| compound | case | functional | remark | result |
|---|---|---|---|---|
| second transition state for In–N bond cleavage in In(OH)F(H2O)-NHIn(OH)2(H2O) (InN cluster model) by HF in aqueous solution | 3 further explicit waters, etchant at 1 mol/L, a path on which the metal first binds the new group; at this point: In-N breaks and H transfer | ωB97M-V/SMD//B3LYP-D4 | - | Wiberg bond index of the In–N bond to the leaving group 0.11; IAO charge on the central In atom 1.65 e; q_IAO(leaving N) -1.02 e |
| intermediate species in In–N bond rupture via HCl attack on InCl2(H2O)-NH2 (a molecular model of InN) in aqueous medium | 3 further explicit waters, etchant at 1 mol/L, its parts already together, a path on which the metal first binds the new group; at this point: with the bond whole and a new group other than water on the metal | ωB97M-V/SMD//B3LYP-D4 | - | Wiberg bond index of the In–N bond to the leaving group 0.33; IAO charge on the central In atom 1.22 e; q_IAO(leaving N) -0.81 e |
| second transition state of attack by aqueous HF with H3O⁺ on the InN model cluster In(OH)2(H2O)-NHIn(OH)2(H2O) (In–N cleavage pathway) | 3 further explicit waters, etchant at 1 mol/L, its parts already together, a path on which the metal first binds the new group; at this point: In-N breaks and H transfer | ωB97M-V/SMD//B3LYP-D4 | - | Wiberg bond index of the In–N bond to the leaving group 0.11; IAO charge on the central In atom 1.63 e; q_IAO(leaving N) -1.01 e |
| second transition state for In–N bond cleavage in In(OH)2(H2O)-NHIn(OH)2(H2O) (InN cluster model) by H3PO4 in aqueous solution | 3 further explicit waters, etchant at 1 mol/L, a path on which the metal first binds the new group; at this point: In-O forms | ωB97M-V/SMD//B3LYP-D4 | - | Wiberg bond index of the In–N bond to the leaving group 0.44; IAO charge on the central In atom 1.57 e; q_IAO(leaving N) -1.00 e; Wiberg bond order of the In–O bond being formed 0.12 |
| intermediate in the aqueous cleavage of the In-N bond of [In(OH)3-NH2]⁻ (a cluster model of InN in an alkali) by H3PO4 | 3 further explicit waters, etchant at 1 mol/L, a path on which the metal first binds the new group; at this point: with the bond whole and a new group other than water on the metal | ωB97M-V/SMD//B3LYP-D4 | - | Wiberg bond index of the In–N bond to the leaving group 0.34; IAO charge on the central In atom 1.54 e; q_IAO(leaving N) -0.81 e |
| transition state in the aqueous cleavage of the In-N bond of InCl2(H2O)-NH2 (a cluster model of InN) by acid hydrolysis with H3O⁺ | 3 further explicit waters, etchant at 1 mol/L, hydrolysis; at this point: In-N breaks and H transfer | ωB97M-V/SMD//B3LYP-D4 | - | Wiberg bond index of the In–N bond to the leaving group 0.09; IAO charge on the central In atom 1.35 e; q_IAO(leaving N) -0.83 e |
| intermediate in the aqueous cleavage of the In-N bond of [In(OH)3-NH2]⁻ (a cluster model of InN in an alkali) by F⁻ | 3 further explicit waters, etchant at 1 mol/L, a path on which the metal first binds the new group; at this point: with the bond whole and a new group other than water on the metal | ωB97M-V/SMD//B3LYP-D4 | continuum solvation is poor at so high a charge | Wiberg bond index of the In–N bond to the leaving group 0.29; IAO charge on the central In atom 1.50 e; q_IAO(leaving N) -0.81 e; In-F Wiberg bond order (new bond) 0.28 |
| second reaction intermediate (IM2) in the aqueous-phase In–N scission of the InN model cluster In(OH)2(H2O)-NHIn(OH)2(H2O) by H3PO4 | 3 further explicit waters, etchant at 1 mol/L, a path on which the metal first binds the new group; at this point: with the bond whole and a new group other than water on the metal | ωB97M-V/SMD//B3LYP-D4 | - | Wiberg bond index of the In–N bond to the leaving group 0.43; IAO charge on the central In atom 1.55 e; q_IAO(leaving N) -1.00 e |
| second intermediate in the cleavage of the In–N bond of the InN cluster model In(OH)2(H2O)-NHIn(OH)2(H2O) by HF2⁻ in aqueous solution | 3 further explicit waters, etchant at 1 mol/L, a path on which the metal first binds the new group; at this point: with the bond whole and a new group other than water on the metal | ωB97M-V/SMD//B3LYP-D4 | - | Wiberg bond index of the In–N bond to the leaving group 0.43; IAO charge on the central In atom 1.56 e; q_IAO(leaving N) -1.00 e |
| intermediate species in In–N bond rupture via HCl attack on In(OH)2(H2O)-NH2 (a molecular model of InN) in aqueous medium | 3 further explicit waters, etchant at 1 mol/L, its parts already together, a path on which the metal first binds the new group; at this point: with the bond whole and a new group other than water on the metal | ωB97M-V/SMD//B3LYP-D4 | - | Wiberg bond index of the In–N bond to the leaving group 0.34; IAO charge on the central In atom 1.46 e; q_IAO(leaving N) -0.81 e; In-Cl Wiberg bond order (new bond) 0.69 |
| intermediate in the aqueous cleavage of the In-N bond of In(OH)F(H2O)-NHIn(OH)2(H2O) (a cluster model of InN) by HF with H3O⁺ | 3 further explicit waters, etchant at 1 mol/L, its parts already together, a path on which the metal first binds the new group; at this point: with the bond whole and a new group other than water on the metal | ωB97M-V/SMD//B3LYP-D4 | - | Wiberg bond index of the In–N bond to the leaving group 0.45; IAO charge on the central In atom 1.62 e; q_IAO(leaving N) -1.00 e |
| intermediate species in In–N bond rupture via HCl attack on In(OH)F(H2O)-NHIn(OH)2(H2O) (a molecular model of InN) in aqueous medium | 3 further explicit waters, etchant at 1 mol/L, its parts already together, a path on which the metal first binds the new group; at this point: with the bond whole and a new group other than water on the metal | ωB97M-V/SMD//B3LYP-D4 | - | Wiberg bond index of the In–N bond to the leaving group 0.46; IAO charge on the central In atom 1.47 e; q_IAO(leaving N) -1.01 e; In-Cl Wiberg bond order (new bond) 0.72 |